Within PBEsol, a (110)-oriented surface of In4Sr3Ge2 (No. 12) (8.6 Å film) is found to have a calculated E_gap of 0.00 eV.

Within vdW-DF-C09, Ba3P2O2Se6 (P-3m1) is found to have a calculated E_gap of 0.76 eV.

Within PBEsol, Zr2Ti3Ni2 (C2/m) is found to have a calculated E_gap of 0.00 eV.

Within LDA, Zn2HfSc (No. 225) is found to have a calculated E_gap of 0.00 eV.

Within SG4, a (100)-oriented surface of WLiRbO4 (No. 82) (5.8 Å film) is found to have a calculated E_gap of 4.86 eV.

A (10-10)-oriented surface of BiInO2 (No. 194) (5.8 Å film) was studied in HISS, where its calculated E_gap equals 0.00 eV.

Within r2SCAN, Y3ScAl4 (Im-3m) is found to have a calculated E_gap of 0.00 eV.

Within SOGGA11, Zr5Se4 (I4/m) is found to have a calculated E_gap of 0.00 eV.

Within HSE06, a (10-10)-oriented surface of SnRh (No. 194) (10.1 Å film) is found to have a calculated E_gap of 0.00 eV.

A (11-20)-oriented surface of MgRbSbBr6 (No. 149) (14.1 Å film) was studied in SOGGA, where its calculated E_gap equals 2.86 eV.

Within r2SCAN, the (10-10) surface of Y3RuGa3Ge2 (P-62m) (6.0 Å film) is found to have a calculated E_gap of 0.00 eV.

A (100) film of K2CdGeSe4 (about 8 Å thick (on the ordered crystal's own axes), with Te for the outermost Se) was studied in HISS+SOC, where its calculated E_gap equals 2.42 eV.

Within HSE06, WTa8 (No. 139) is found to have a calculated E_gap of 0.00 eV.

Sn3In2AlIr4 (No. 10) was studied in HSE06, where its calculated E_gap equals 0.00 eV.

A (110)-oriented surface of AlAgAu2 (No. 123) (8.7 Å film) was studied in HISS, where its calculated E_gap equals 0.00 eV.

A (110)-oriented surface of NbZr3HfN5 (No. 107) (9.0 Å film) was studied in HSE06, where its calculated E_gap equals 0.00 eV.

TiZrS4 (No. 10) was studied in rev-vdW-DF2, where its calculated E_gap equals 0.17 eV.

Within PBEsol, a (100)-oriented surface of SnPtTe (No. 29) (13.0 Å film) is found to have a calculated E_gap of 0.00 eV.

A (010)-oriented surface of UNa2S3 (No. 12) (5.9 Å film) was studied in HISS, where its calculated E_gap equals 2.74 eV.

Within r2SCAN, a (10-10)-oriented surface of Rh2RuZr3 (No. 164) (11.9 Å film) is found to have a calculated E_gap of 0.00 eV.

Within HSE06, Co2Fe2Mn3 (No. 160) is found to have a calculated E_gap of 0.00 eV.

A (010)-oriented surface of PbLi2GeS3Se (No. 8) (9.2 Å film) was studied in r2SCAN, where its calculated E_gap equals 2.45 eV.

Within SOGGA11-X, NbTaCd2O7 (No. 8) is found to have a calculated E_gap of 6.71 eV.

HfSn2S2Te3Se (Cm) was studied in HSE06+D3(BJ), where its calculated E_gap equals 0.00 eV.

Within TM, WNbS2Te2 (No. 8) is found to have a calculated E_gap of 0.00 eV.

Within HSEsol, a (001)-cut slab of Cu2AuPd2 (about 9 Å thick ({110} on the underlying tetragonal axes)) is found to have a calculated E_gap of 0.00 eV.

A (010) film of Ni2SnSb (about 10 Å thick (on the ordered crystal's own axes), with In for the outermost Sn) was studied in HSE06, where its calculated E_gap equals 0.00 eV.

Within PBEsol, GaPt2Y2 (No. 127) is found to have a calculated E_gap of 0.00 eV.

Within HSE06, a (100)-oriented surface of NbLaNaKO5 (No. 129) (5.8 Å film) is found to have a calculated E_gap of 4.15 eV.

AlAg2Pd2 (No. 139) was studied in HSEsol, where its calculated E_gap equals 0.00 eV.

The (0001) surface of Ta4Mo3 (R-3m) (13.1 Å film) was studied in HSE03, where its calculated E_gap equals 0.00 eV.

La3Pd (Cmcm) was studied in HSE12, where its calculated E_gap equals 0.00 eV.